Calculated properties

Compound	Symmetry	System	Functional	Surface energy [J/m²]
ThOS	P4/nmm	(100) surface, 5.9 Å film	r2SCAN	1.23
rhombohedral RuNi	R-3m	(11-20) surface, 6.6-Å-thick slab	PBE	2.50